Calculated properties

rVV10 gives C3H3N7O3 in P-1 (+1.6% (100) biaxial strain, out-of-plane dimension fixed) (remark: doubtful) a reciprocal of the direction-averaged inverse hole effective mass of 4.119 m₀.